DFT results

According to optB88-vdW//rev-vdW-DF2, the bond scission of adsorbed Mo(CO)6 that gives Mo(CO)5* and CO* on the Si-terminated (110) surface of Mo5Si3 (remark: the same calculation in rev-vdW-DF2 missed its lab check) has an Ea from the adsorbed reactant of 0.57 eV and a transition-state energy referenced to the vapor-phase reactant of 0.08 eV.

At the RPBE//rev-vdW-DF2 level, the dissociation of adsorbed Hf(NH)I3 into adsorbed HfNI3 and H on the Hf/N-terminated HfN(100) surface shows an Ea from the adsorbed reactant of 1.84 eV.